Calculated properties

Ir(CH2CHCH2)3* → Ir(CH2CHCH2)2(CH2CCH2)* + H* on Ir(111) precovered with 1.9 CH2CHCH2/nm², slab cell with a surface area of 1.61 nm²
functional: harmonic transition-state theory on rev-vdW-DF2
remark: this method missed its lab check on clean surfaces' barriers; may be too fast, as any rise to the separated fragments isn't counted
log10 of the forward rate constant in s⁻¹ at 200 °C: 9.1
log10 of the forward rate constant in s⁻¹ at 300 °C: 9.7
log10 of the forward rate constant in s⁻¹ at 400 °C: 10.1

reaction Cu(P(CH3)3)(Cp)* → Cu(cyclo[CCHCHCHCH])(P(CH3)3)* + H* on Al/Cu-terminated η2-CuAl(001) (axes b < c < a)
functional: harmonic transition-state theory on RPBE//rev-vdW-DF2
log10 of the forward rate constant in s⁻¹ at 200 °C: 4.0
log10 of the forward rate constant in s⁻¹ at 300 °C: 5.6
log10 of the forward rate constant in s⁻¹ at 400 °C: 6.8
lg(k_rev/s⁻¹) at 300 °C, site-normalised, unit coverages: 1.0
log10 of the reactive uptake coefficient per gas-surface collision at T = 300 °C: -9.9

the reaction HCOOH* → CHOH* + O* on Rh(211) precovered with 5.6 Cl per nm², 1.07 nm² cell
functional: harmonic transition-state theory on optB88-vdW//rev-vdW-DF2
remark: the same calculation in rev-vdW-DF2 missed its lab check on clean surfaces' barriers; the barrier may be too high, as the path starts above the reactants' lowest state
log10 of the forward rate constant in s⁻¹ at 200 °C: -5.3
log10 of the forward rate constant in s⁻¹ at 300 °C: -2.3
log10 of the forward rate constant in s⁻¹ at 400 °C: -0.2
lg(k_rev/s⁻¹) at 300 °C, site-normalised, unit coverages: 6.2
base-10 logarithm of the reaction probability per incident gas molecule at 300 °C, if not blocked by the layer: -13.5

reaction Al(N(CH3)2)(EtCp)* → Al(N(CH3)2)* + (EtCp)* on Al-terminated Ni2Al3(10-11)
functional: harmonic transition-state theory on RPBE//rev-vdW-DF2
log10 of the forward rate constant in s⁻¹ at 200 °C: 6.5
log10 of the forward rate constant in s⁻¹ at 300 °C: 7.6
log10 of the forward rate constant in s⁻¹ at 400 °C: 8.4
lg(k_rev/s⁻¹) at 300 °C, site-normalised, unit coverages: 5.5

decomposition of Si3H8* to SiH3SiH2* + SiH3* on t-WSi2(112) with Si termination and a precoverage of 12.9 O/nm², slab cell with a surface area of 1.24 nm²
functional: harmonic transition-state theory on r²SCAN+rVV10//rev-vdW-DF2
remark: the same calculation in rev-vdW-DF2 missed its lab check on clean surfaces' barriers; the surface itself rearranges; it may split as it lands; the layer rearranges into a higher form than its reference, and a lower one may exist; may include a further rebuilding of the surface; a lower path may have been missed; no saddle, and the path may rise further
log10 of the forward rate constant in s⁻¹ at 200 °C: -18.3
log10 of the forward rate constant in s⁻¹ at 300 °C: -12.9
log10 of the forward rate constant in s⁻¹ at 400 °C: -9.1

reaction MoO2(acac)2* → MoO2(CH3C(O)CHC(CH2)O)(acac)* + H* on Mo(111), acac: acetylacetonate
functional: harmonic transition-state theory on RPBE//rev-vdW-DF2
log10 of the forward rate constant in s⁻¹ at 200 °C: 10.4
log10 of the forward rate constant in s⁻¹ at 300 °C: 10.8
log10 of the forward rate constant in s⁻¹ at 400 °C: 11.1
lg(k_rev/s⁻¹) at 300 °C, site-normalised, unit coverages: 5.9
log10 of the reactive uptake coefficient per gas-surface collision at T = 300 °C: 0.0

Al(iPr-amd)(C2H5)2* → Al(C2H5)2* + iPr-amd* on Al-terminated NiAl(100), iPr-amd: N,N'-diisopropylacetamidinate
functional: harmonic transition-state theory on rev-vdW-DF2
remark: this method missed its lab check on barriers; a bond is so stretched that an adsorbate may be little more than its pieces
log10 of the forward rate constant in s⁻¹ at 200 °C: 8.4
log10 of the forward rate constant in s⁻¹ at 300 °C: 9.3
log10 of the forward rate constant in s⁻¹ at 400 °C: 9.9

the reaction H2O* → OH* + H* on Ru(0001) precovered with 1.9 chd per nm², 1.59 nm² cell, chd: 1,3-cyclohexadiene
functional: harmonic transition-state theory on optB88-vdW//rev-vdW-DF2
remark: the same calculation in rev-vdW-DF2 missed its lab check on clean surfaces' barriers
log10 of the forward rate constant in s⁻¹ at 200 °C: 7.8
log10 of the forward rate constant in s⁻¹ at 300 °C: 8.7
log10 of the forward rate constant in s⁻¹ at 400 °C: 9.3
lg(k_rev/s⁻¹) at 300 °C, site-normalised, unit coverages: 3.4

reaction Ti(CH3NCH2)(N(CH3)2)* → Ti(N(CH3)2)* + CH3NCH2* on Si/Ti-terminated Ti5Si3(0001)
functional: harmonic transition-state theory on r²SCAN+rVV10//rev-vdW-DF2
remark: the same calculation in rev-vdW-DF2 missed its lab check on barriers; run without spin, with rev-vdW-DF2's change with spin added; the program warned about an electronic state
log10 of the forward rate constant in s⁻¹ at 200 °C: 4.2
log10 of the forward rate constant in s⁻¹ at 300 °C: 5.8
log10 of the forward rate constant in s⁻¹ at 400 °C: 6.9
lg(k_rev/s⁻¹) at 300 °C, site-normalised, unit coverages: 9.5

Si2H6* ⟶ SiH3SiH2* + H* on a 2.7 nm⁻² Cp-precovered, Si-terminated CoSi2(111) surface, slab cell with a surface area of 1.49 nm²
functional: harmonic transition-state theory on RPBE//rev-vdW-DF2
remark: the barrier may be far too high, as the path may not begin at the reactant's lowest pose; the layer rearranges into a higher form than its reference, and a lower one may exist; the search may have missed a lower arrangement of the layer; DFT didn't follow the whole path; the reactant is unbound in this method, so this means little
log10 of the forward rate constant in s⁻¹ at 200 °C: 5.0
log10 of the forward rate constant in s⁻¹ at 300 °C: 6.2
log10 of the forward rate constant in s⁻¹ at 400 °C: 7.0

H loss from adsorbed Ni(CH2CHCH2)2 to give Ni(CH2CHCH2)(CH2CHCH)* and H* on Ni/Si-terminated NiSi(111) with 7.8 atoms/nm² of predeposited Ni, slab cell with a surface area of 1.16 nm²
functional: harmonic transition-state theory on r²SCAN+rVV10//rev-vdW-DF2
remark: the same calculation in rev-vdW-DF2 missed its lab check on clean surfaces' barriers; an adsorbed state may be short-lived; the barrier may be far too high, as the path may not begin at the reactant's lowest pose; a lower path, on which other bonds change too, may exist; may be too fast, as any rise to the separated fragments isn't counted
log10 of the forward rate constant in s⁻¹ at 200 °C: 1.6
log10 of the forward rate constant in s⁻¹ at 300 °C: 3.5
log10 of the forward rate constant in s⁻¹ at 400 °C: 4.8

reaction Mo(HN(CH3)2)(N(CH3)2)2(NH2)* → Mo(N(CH3)2)2(NH2)* + HN(CH3)2* on Mo/N-terminated β-Mo2N(001)
functional: harmonic transition-state theory on r²SCAN+rVV10//rev-vdW-DF2
remark: the same calculation in rev-vdW-DF2 missed its lab check on barriers; may include the slab's own magnetism; the program warned about an electronic state; only an estimate, as no saddle converged
log10 of the forward rate constant in s⁻¹ at 200 °C: 7.0
log10 of the forward rate constant in s⁻¹ at 300 °C: 8.2
log10 of the forward rate constant in s⁻¹ at 400 °C: 9.0
lg(k_rev/s⁻¹) at 300 °C, site-normalised, unit coverages: 3.1

decomposition of adsorbed CH2CHCHCH2 to adsorbed CH2CHCHCH and adsorbed H on the silicon-terminated (10-11) face of hexagonal MoSi2
functional: harmonic transition-state theory on rev-vdW-DF2
remark: this method missed its lab check on barriers
log10 of the forward rate constant in s⁻¹ at 200 °C: 7.7
log10 of the forward rate constant in s⁻¹ at 300 °C: 8.4
log10 of the forward rate constant in s⁻¹ at 400 °C: 9.0
lg(k_rev/s⁻¹) at 300 °C, site-normalised, unit coverages: 6.2
log10 of the reactive uptake coefficient per gas-surface collision at T = 300 °C: 0.0

decomposition Ti(CH3)2* → Ti(CH3)* + CH3* on Si/Ti-terminated C54-structured TiSi2(131) (axes a < b < c)
functional: harmonic transition-state theory on rev-vdW-DF2
remark: this method missed its lab check on barriers; the surface itself rearranges; no saddle was found on the path
log10 of the forward rate constant in s⁻¹ at 200 °C: 1.3
log10 of the forward rate constant in s⁻¹ at 300 °C: 3.6
log10 of the forward rate constant in s⁻¹ at 400 °C: 5.3
lg(k_rev/s⁻¹) at 300 °C, site-normalised, unit coverages: 12.1

the reaction ScCp2Cl* → ScCp2* + Cl* on Sc/Si-terminated ScSi(010) (axes c < a < b)
functional: harmonic transition-state theory on RPBE//rev-vdW-DF2
log10 of the forward rate constant in s⁻¹ at 200 °C: 10.6
log10 of the forward rate constant in s⁻¹ at 300 °C: 11.0
log10 of the forward rate constant in s⁻¹ at 400 °C: 11.2
lg(k_rev/s⁻¹) at 300 °C, site-normalised, unit coverages: 9.0
log10 of the reactive uptake coefficient per gas-surface collision at T = 300 °C: -1.9

the reaction N(CH3)2* → CH3NCH2* + H* on Al-terminated D023-ZrAl3(110)
functional: harmonic transition-state theory on r²SCAN+rVV10//rev-vdW-DF2
remark: the same calculation in rev-vdW-DF2 missed its lab check on barriers
log10 of the forward rate constant in s⁻¹ at 200 °C: -3.0
log10 of the forward rate constant in s⁻¹ at 300 °C: -0.1
log10 of the forward rate constant in s⁻¹ at 400 °C: 1.9
lg(k_rev/s⁻¹) at 300 °C, site-normalised, unit coverages: 8.2

reaction Hf(NH2)CpCl2* + H* → Hf(NH2)CpCl* + HCl* on Hf/N-terminated HfN(100)
functional: harmonic transition-state theory on rev-vdW-DF2
remark: this method missed its lab check on barriers; freeing the products takes more than this barrier; only an estimate, as no saddle converged; a reactant or product has no intact minimum
log10 of the site-normalized forward rate constant in s⁻¹ at unit coverages, 200 °C: -9.8
log10 of the site-normalized forward rate constant in s⁻¹ at unit coverages, 300 °C: -5.7
log10 of the site-normalized forward rate constant in s⁻¹ at unit coverages, 400 °C: -2.8

reaction ScCp3* → ScCp2* + (Cp)* on Al/Sc-terminated Al3Sc(111) precovered with 10.3 Sc per nm², slab cell with a surface area of 2.03 nm²
functional: harmonic transition-state theory on r²SCAN+rVV10//rev-vdW-DF2
remark: the same calculation in rev-vdW-DF2 missed its lab check on clean surfaces' barriers; may include the slab's own magnetism; an adsorbed state may be short-lived; it may split as it lands; the program warned about an electronic state; only an estimate, as no saddle converged; may be too fast, as any rise to the separated fragments isn't counted
log10 of the forward rate constant in s⁻¹ at 200 °C: 7.6
log10 of the forward rate constant in s⁻¹ at 300 °C: 8.6
log10 of the forward rate constant in s⁻¹ at 400 °C: 9.3

decomposition of adsorbed SiBr2 to adsorbed SiBr and adsorbed Br on silicon-terminated HfSi(210) (indexed with b < c < a)
functional: harmonic transition-state theory on optB88-vdW//rev-vdW-DF2
remark: the same calculation in rev-vdW-DF2 missed its lab check on barriers
log10 of the forward rate constant in s⁻¹ at 200 °C: 11.9
log10 of the forward rate constant in s⁻¹ at 300 °C: 12.1
log10 of the forward rate constant in s⁻¹ at 400 °C: 12.2
lg(k_rev/s⁻¹) at 300 °C, site-normalised, unit coverages: 9.7
log10 of the reactive uptake coefficient per gas-surface collision at T = 300 °C: 0.0

reaction SiH3CH3* → CH3* + SiH3* on Si-terminated MnP-type RhSi(011) (axes b < a < c) precovered with 8.8 CH3 per nm², slab cell with a surface area of 1.58 nm²
functional: harmonic transition-state theory on optB88-vdW//rev-vdW-DF2
remark: the same calculation in rev-vdW-DF2 missed its lab check on clean surfaces' barriers; the layer rearranges into a lower form than its reference; the layer has a lower arrangement that the search missed; counts from the reactant's rearranged layer; the top may be too high, as its layer is in a higher form than the reactant's; the search may have missed a lower arrangement of the layer; only an estimate, as no saddle converged
log10 of the forward rate constant in s⁻¹ at 200 °C: -25.7
log10 of the forward rate constant in s⁻¹ at 300 °C: -19.3
log10 of the forward rate constant in s⁻¹ at 400 °C: -14.8

splitting of surface-bound AlH(CH3)2 into surface-bound Al(CH3)2 and H on the Al/Co-terminated (110) face of CoAl already carrying 6.6 adsorbed chlorine atoms per square nanometer, slab cell with a surface area of 0.91 nm²
functional: harmonic transition-state theory on r²SCAN+rVV10//rev-vdW-DF2
remark: the same calculation in rev-vdW-DF2 missed its lab check on clean surfaces' barriers; the slab's lower magnetic state isn't used
log10 of the forward rate constant in s⁻¹ at 200 °C: 10.8
log10 of the forward rate constant in s⁻¹ at 300 °C: 11.2
log10 of the forward rate constant in s⁻¹ at 400 °C: 11.5
lg(k_rev/s⁻¹) at 300 °C, site-normalised, unit coverages: 8.0
base-10 logarithm of the reaction probability per incident gas molecule at 300 °C, if not blocked by the layer: 0.0

the reaction CH2CCHNH2* → CH2CCHNH* + H* on Al/Cu-terminated θ-CuAl2(101)
functional: harmonic transition-state theory on rev-vdW-DF2
remark: this method missed its lab check on barriers
log10 of the forward rate constant in s⁻¹ at 200 °C: 6.5
log10 of the forward rate constant in s⁻¹ at 300 °C: 7.6
log10 of the forward rate constant in s⁻¹ at 400 °C: 8.5
lg(k_rev/s⁻¹) at 300 °C, site-normalised, unit coverages: 3.1
log10 of the reactive uptake coefficient per gas-surface collision at T = 300 °C: 0.0

reaction Ti(N(CH3)2)2Cl2* → Ti(N(CH3)2)Cl2* + N(CH3)2* on Al-terminated γ-TiAl(110) precovered with 7.3 Cl per nm², slab cell with a surface area of 1.37 nm²
functional: harmonic transition-state theory on rev-vdW-DF2
remark: this method missed its lab check on clean surfaces' barriers; the surface itself rearranges; the layer rearranges into a lower form than its reference; the layer has a lower arrangement that the search missed; counts from the reactant's rearranged layer; the top may be too high, as its layer is in a higher form than the reactant's; the search may have missed a lower arrangement of the layer; may include a further rebuilding of the surface; the layer is metastable; may be too fast, as any rise to the separated fragments isn't counted
log10 of the forward rate constant in s⁻¹ at 200 °C: 0.6
log10 of the forward rate constant in s⁻¹ at 300 °C: 2.1
log10 of the forward rate constant in s⁻¹ at 400 °C: 3.2